First-principles data

compound & case & functional & remark & adsorption energy E_ads before reaction (negative = exothermic) [eV] & energy of reaction (infinitely separated reactants to product) [eV] \\
\hline
Si(111), with one H on each top Si atom & etch step H2O2(g) → H2O (near the surface, with no covalent bond to it) + O (on a further Si and a further H), with the surface's Si-H parted (the first reaction of H2O2 near the Si-Si back bond of (*Si)Si(OH)3; once the site has reacted with 2 H2O), 1.15 nm² cell & HSE06-D3(BJ)//r²SCAN+rVV10 & not checked against measurements & -0.57 & -4.84 \\